Compound & Space group & System & Method & Remark & Result \\
\hline
Ag2 Ga7 Sr3 & C2/m & neutral Sr-site vacancy (20-fold site), 36 atoms/cell & GGA-PBEsol & - & DOS near E_F (about ±0.4 eV) 0.388 states/eV per atom \\
Al5 P2 Sb3 & I4̄m2 & neutral Cu at an interstitial site, 50 atoms per supercell, pure elements as reference & GGA-PBEsol & - & E_f 1.4 eV \\
Au1 Mg1 Sr2 & P4/mmm & - & TASK & doubtful & mean magnitude of the group velocity on the Fermi surface 4.781 10⁵ m/s \\
Lu1 O6 Ra2 Sb1 & Fm3̄m & - & HSE & - & calculated max. energy gap near E_F 5.112 eV; calculated ε(lowest unoccupied) − ε(highest occupied) 5.112 eV \\
Al4 Ir2 Rh1 Ti1 & R3̄m & - & DFT-LDA & not the ground state & DOS near E_F (about ±0.2 eV) 0.801 states/eV per atom; spin polarization around the Fermi energy 12.95 %; maximum site-projected spin moment 0.375 Bohr magnetons \\
Cr2AgS4 & C2/m & (001) surface, 10.5 Å film & GGA-PBEsol & - & E_vac − E_F 5.2 eV \\
CuV2F12 & P-1 & - & rVV10 & - & lowest zone-center optical phonon frequency (negative if imaginary) 72.88 1/cm \\
Pb7S2Se3Te2 & P-1 & neutral Li interstitial, 28-atom cell, from the pure elements & optB88-vdW & doubtful: it includes the strain energy of another functional's geometry & E_f -0.4 eV \\